Simulation summary

compound, space group, case, method, binding energy of the most easily removed Li atom [eV], extraction voltage of the most weakly bound Li atom [V], partial atomic volume of the most easily extracted lithium atom [Å3], change in total magnetic moment of the cell on removing one Li atom [μB]
Li15Mg6Cu15Sb4, P-3m1, element: Li, DFT (r2SCAN), 0.88, 0.88, -7.3, 0.00